monoclinic ordered HfS$_{0.2}$Se$_{1.6}$Te$_{0.2}$ (Cm), 2D sheet, 2L by vdW-DF2 → IP 5.73 eV
Rb2TlBr3 (Immm), (010) surface, 10.1 Å film by r2SCAN → IP 5.71 eV
Cd5SSe4 (I-4), (100) surface, 4.8 Å film by r2SCAN → IP 6.21 eV
La2ScTiO6 (P21/c), (010) surface, 8.5 Å film by HSE06 → IP 3.72 eV
monoclinic ordered In$_{0.5}$Al$_{0.5}$S(1 1 0) slab (C2/m), 5.1 Å thick layer by r2SCAN → IP 5.64 eV
rhombohedral ZnO(11$\bar{2}$0) slab (R3m), 4.8 Å thick layer by r2SCAN → IP 6.05 eV [experiment: ZnO (P63mc): ionisation energy = 7.82 eV (photothreshold)]
orthorhombic B$_{2}$NP(1 1 0) slab (Pmc2$_{1}$), 12.5 Å thick layer by r2SCAN → IP 5.32 eV
rhombohedral TlCsO$_{2}$(11$\bar{2}$0) slab (R$\bar{3}$m), 5.3 Å thick layer by revTPSS → IP 4.05 eV
rhombohedral ordered Cd$_{0.5}$Hg$_{0.5}$S$_{0.25}$Te$_{0.75}$(11$\bar{2}$0) slab (R3m), 9.0 Å thick layer by r2SCAN → IP 5.47 eV
Y2Te3 (Fddd), (001) surface, 19.3 Å film by WC → IP 4.91 eV
monoclinic TiHf$_{2}$Mg$_{3}$N$_{6}$(1 0 0) slab (C2/m), 13.2 Å thick layer by r2SCAN+D3(BJ)+SOC → IP 4.07 eV
TiGeO4 (C2/m), (100) surface, 14.0 Å film by HSE12s → IP 7.53 eV
tetragonal AgNa$_{2}$AsS$_{4}$(1 0 0) slab (I$\bar{4}$), 7.0 Å thick layer by TASK → IP 6.08 eV
PbClBr (Pnma), (110) surface, 7.8 Å film by PBEsol → IP 6.66 eV
Ho2O3 (P-3m1), (0001) surface, 11.5 Å film by PBEsol (remark: not the ground state; doubtful: the run may have ended in a false, metastable or unconverged electronic or spin state) → IP 4.94 eV
tetragonal ordered Si$_{0.5}$Ge$_{0.5}$(0 0 1) slab (P4$_{1}$22), 12.5 Å layer with hydrogen surface passivation by HSE06 → IP 5.15 eV